{"compound": "monoclinic ordered Ge0.4Si0.6", "space_group": "C2/m", "system": "neutral silicon vacancy defect (Vac_Si) (site 2 of 3), 30-atom cell, Si-rich", "method": "LDA", "remark": "doubtful: it includes the strain energy of another functional's geometry", "formation energy E_f [eV]": 2.28}